Calculated properties

Formula; Space group; Functional; Result
Sc₅Sn₄; P6₃/mcm; r2SCAN; "plasma frequency 1.80 eV; rms Fermi velocity 2.09 ×10⁵ m/s; resistivity times mean free path 35.3 ×10⁻¹⁶ Ω m²; lowest plasma frequency 1.44 eV; highest plasma frequency 2.35 eV; resistivity times mean free path along best axis 20.9 ×10⁻¹⁶ Ω m²"
Rh2FeSb; I4/mmm; r2SCAN; "elastic constant (C11) 268 GPa; elastic constant (C12) 160 GPa; elastic constant (C13) 156 GPa; elastic constant (C33) 292 GPa; elastic constant (C44) 78.8 GPa; elastic constant (C66) 91.2 GPa"
CsPb₂VBr₈; P1̄; r2SCAN+U+rVV10 shifted to the HSE06 gap; "calculated onset above band gap 0.19 eV; onset of direct absorption at 10 per μm 4.46 eV; direct absorption at 589 nm 0.00 per μm; efficiency of an ideal solar cell 0.5 μm thick by direct absorption 9.0 %"
La₂Rh₃PdIn₂; P3m1; r2SCAN; "shear modulus 27.9 GPa; Young's modulus 74.8 GPa; Poisson ratio 0.34; density 9.00 g/cm³; hydrostatic bulk modulus 77.7 GPa; universal anisotropy index 0.10"